Calculations on an ultrathin sheet of Sc2O2ClBr [Pmm2] (2 ML) with r2SCAN+D3(BJ) yield a mh* (harmonic average over directions) of 1.146 m₀.
With MS-PBEl, we obtain for the barium magnesium gold silicide BaMg2AuSi [Fmm2] an average DOS within approximately ±0.4 eV of the Fermi level of 0.407 states/eV per atom.
With HSE, we obtain for Mg_In (next to 2 As and 2 P) in In5P2As2Sb [Cm] (1-in-15 replacement) a substitution energy E_sub of 0.05 eV.
Calculations on the (010) surface of magnesium hafnium zirconium nitride Mg2HfZr3N6 [C2/m] (slab thickness = 14.3 Å) with GGA-PBEsol yield a WF of 2.81 eV.
With r²SCAN, we obtain for Cu2Sn3Pb [Pn-3m] an incompressibility of 69 GPa.
Calculations on the Ca-Mg-Y compound CaMg6Y [P4/mmm] with r²SCAN yield an a-axis length of 6.703 Å and a length of lattice vector c of 4.649 Å.
Calculations on MgSnP2O8 [C2/m] with HSE yield an absorption edge at α = 10 μm⁻¹ of 6.578 eV, a reflectance R at λ = 589 nm of 6.052 %, a n(589 nm) of 1.653, an extinction coefficient k at 589 nm of 0.000, a n(193 nm) of 1.955 and an extinction coefficient k at 193 nm of 0.081.
With HSE06+D3(BJ), we obtain for Ti substituting for Bi (next to 6 Te) in Bi2Sb4Se3Te6 [P3m1] (1 in 6) (remark: doubtful: it includes the strain energy of another functional's geometry) a substitution energy E_sub of -1.13 eV.
Calculations on neutral V_Ba in barium aluminum tin hydride BaAlSnH [P3m1] (36-atom host supercell) with TASK (remark: doubtful: the moment doesn't fit the electron count, so bands are partly filled on this k-mesh) yield a total magnetic moment per cell of 1.5 Bohr magnetons and a maximum local spin moment of 0.164 Bohr magnetons.
With HSE, we obtain for the (001) surface of zirconium nickel germanide ZrNiGe [P4/nmm] (slab thickness = 12.8 Å) a WF of 3.13 eV.
With DD-RSH-CAM, we obtain for neutral H_i in Cs5HF4 [I4/m] (30-atom host supercell) a computed E_LUMO − E_HOMO of 3.271 eV, a total magnetic moment per cell of 1 Bohr magnetons and a maximum local spin moment of 0.035 Bohr magnetons.
Calculations on the Rh-Sn compound Rh3Sn [P63/mmc] with LDA yield an average DOS within approximately ±0.4 eV of the Fermi level of 0.923 states/eV per atom.
With MACE-MPA-0 (machine-learned potential), we obtain for Ta2MoSi2 [P4/mbm] (remark: without LO-TO splitting) a highest optical phonon frequency at Γ of 433 cm-1.
Calculations on Ba2CuAsO [P21/m] with r2SCAN+rVV10 yield a mh* (harmonic average over directions) of 0.420 m₀.
With LDA, we obtain for the Mn-Ga-Al compound MnGa4Al [I4/mcm] an average DOS within approximately ±0.4 eV of the Fermi level of 0.674 states/eV per atom, a spin polarization ratio near the Fermi energy of -5.05 % and a maximum local spin moment of 1.034 Bohr magnetons.
With GGA-PBEsol, we obtain for Sn substituting for As in Tl3AsS3 [R3m] (under +1.6% of biaxial strain in the (0001) plane, 1 in 4) a total magnetic moment per cell of 0.999 Bohr magnetons and a maximum local spin moment of 0.200 Bohr magnetons.
With BEEF-vdW, we obtain for neutral Ga_B in lanthanum nickel gallium boride LaNi3GaB [P-31m] (36-atom host supercell) an average DOS within approximately ±0.4 eV of the Fermi level of 0.644 states/eV per atom.
With BLYP, we obtain for a (110)-oriented film of Nb-Rh-Al compound NbRhAl2 (roughly 8 angstroms thick, using the ordered phase's crystallographic axes, outermost aluminum atoms replaced by cobalt) an average DOS within approximately ±0.2 eV of the Fermi level of 1.101 states/eV per atom, a spin polarization ratio near the Fermi energy of -4.97 % and a maximum local spin moment of 0.315 Bohr magnetons.
With WC, we obtain for the Fe-Co-Pt-Ni compound Fe2Co3PtNi2 [Cmmm] an average DOS within approximately ±0.4 eV of the Fermi level of 0.922 states/eV per atom, a spin polarization ratio near the Fermi energy of -46.15 % and a maximum local spin moment of 2.797 Bohr magnetons.
Calculations on the (100) surface of Ti-Ta-W-Mo compound TiTa2W2Mo4 [C2/m] (slab thickness = 19.2 Å) with vdW-DF (remark: doubtful: it includes the strain energy of another functional's geometry) yield a γ_surf of 3.01 J m-2.
With GGA-PBEsol, we obtain for the Hf-Pt-Ni compound Hf2Pt3Ni3 [Pmmm] a computed band gap Eg of 0.00 eV.
With GGA-PBEsol, we obtain for the (010) surface of tungsten chromium oxide WCrO4 [Cmmm] (slab thickness = 10.0 Å) (remark: not the ground state) a γ_surf of 0.91 J m-2.
Calculations on the (100) surface of Pt-Au-Cu-In compound PtAuCuIn [I-4m2] (slab thickness = 9.9 Å) with r2SCAN+SOC yield a WF of 4.42 eV.
Calculations on the (100) surface of Na4OI2 [I4/mmm] (slab thickness = 11.6 Å) with HISS (remark: doubtful: it includes the strain energy of another functional's geometry) yield a γ_surf of 0.28 J m-2.